DFT results

Calculations on the (010) surface of TiPtSi2 (space group P21/m) (3.7 Å film) with DFT (PBEsol) yield a DOS within ~0.2 eV of E_F of 0.603 states/eV per atom.
With PBE+D3(BJ), we obtain for the (001) surface of Ca2Sn (space group Pnma) (19.2 Å film) a work function of 3.24 eV.
Calculations on the (11-20) surface of wurtzite AlN (space group P63mc) (7.8 Å film) with DFT (PBEsol) yield a calculated direct gap E_g,dir of 2.645 eV. As measured, bulk AlN (wurtzite, P63mc) has a band gap of 6.2 eV (298 K).
Calculations on I_S (site 4 of 9) in Hf3Zr2S9Se (space group No. 8) (1 in every 18 substituted) with DFT-LDA (remark: doubtful: it includes the strain energy of another functional's geometry) yield a substitution energy E_sub of 0.58 eV.
With r2SCAN+D3(BJ), we obtain for a sheet of PbSnO2 (space group P4/nmm) (2 layers) an ionization potential of 5.59 eV.
With DFT (r2SCAN), we obtain for the (10-10) surface of V2N3 (space group P-3m1) (9.6 Å film) (remark: doubtful: it includes the strain energy of another functional's geometry) a surface energy σ of 2.23 J/m².
Calculations on the (010) surface of monoclinic Ga2Se3 (thickness t = 5.8 Å) with DFT (PBEsol) yield a surface energy σ of 0.40 J/m².
With DFT (PBE), we obtain for a neutral N vacancy in WC-type NbN (space group P-6m2) (36-atom cell, Nb-rich) a defect formation energy of 1.97 eV.
With DFT (PBEsol), we obtain for the (110) surface of chalcopyrite CuInSe2 (space group I-42d) (4.2 Å film) (remark: doubtful: it includes the strain energy of another functional's geometry) a surface energy σ of 0.36 J/m².
With optB88-vdW, we obtain for Ta_Mo in Na2MoO4 (space group No. 227) (1 in every 4 substituted) a calculated largest energy gap near the Fermi level of 4.125 eV and a calculated HOMO-LUMO gap of 0.000 eV. In experiments on undoped Na2MoO4 (Fd-3m), the optical gap is 4.57 eV (absorption edge from [F(R)hv]^2 plot, UV-Vis diffuse reflectance).
With PET-MAD-S 1.6 (machine-learned potential), we obtain for the (101) surface of BaCu2As2 (space group No. 139) (thickness t = 3.9 Å) a surface energy σ of 0.74 J/m².
Calculations on Sc4InAl2GaN8 (space group P2/m) with DFT (PBEsol) (remark: doubtful: the cell and its end members may not have kept one structure) yield an energy of mixing ΔE_mix (reference states: Sc4InAl3N8 and Sc4InGa3N8, both in space group P2/m) of 0.133 meV per atom.
With DFT (PBE), we obtain for Sc5GaN6 (space group C2/m) a volume of 11.3 Å3/atom.
With MACE-MPA-0 (machine-learned potential), we obtain for ordered Sn0.5Ge0.2Si0.3 (space group No. 160) a formation energy per atom of 0.13 eV atom⁻¹.
With WC, we obtain for the (0001) surface of α-quartz SiO2 (thickness t = 5.5 Å) a CBM depth below vacuum of 4.25 eV. Experimentally, SiO2 (phase not stated) has an electron affinity of 0.9 eV.
Calculations on a neutral Zn vacancy (site 1 of 2) in Sc3Zn2InO8 (space group Cm) (28-atom cell, from the pure elements) with SevenNet-0+D3(BJ) (machine-learned potential) yield a defect formation energy of 5.77 eV.
Calculations on ZnWO4 (space group No. 15) with rVV10 yield a mean spacing of neighbouring layers of 6.343 Å.
Calculations on LiAg2Cu2Cl5 (space group No. 8) with DFT (PBEsol) (remark: doubtful: the cell and its end members may not have kept one structure) yield an energy of mixing ΔE_mix (reference states: Ag3Cu2Cl5 and Li3Cu2Cl5, both in space group C2/m) of 0.922 meV per atom.
With DFT (PBEsol), we obtain for Y2Sc3N5 (space group I4/mmm) a formation energy per atom of -1.95 eV atom⁻¹.
Calculations on Se_S^0 in MoSSe (space group No. 187) (supercell size: 24 atoms, reference: pure elements) with PET-MAD-S 1.6+D3(BJ) (machine-learned potential) yield a defect formation energy of 0.46 eV.
With DFT (PBEsol), we obtain for HfGeSi4N8 (space group No. 6) a hole eff. mass (directional harmonic avg.) of 1.222 mₑ.
Calculations on C substituting for N (next to 6 Zr) in Hf3Zr4N7 (space group P-1) (1 in 14) with DFT (r2SCAN) yield a DOS within ~0.4 eV of E_F of 0.298 states/eV per atom.
Calculations on P_Se (site 2 of 3) in SnSSe (space group No. 156) (1 in every 12 substituted) with PBEsol+D3(BJ) (remark: doubtful) yield a cell spin magnetic moment of 0.336 μ_B and a highest spin magnetic moment among all atomic sites of 0.088 μ_B.
Calculations on BiSbS3 (space group No. 12) with HSE06@PBE yield a calculated energy band gap of 1.06 eV.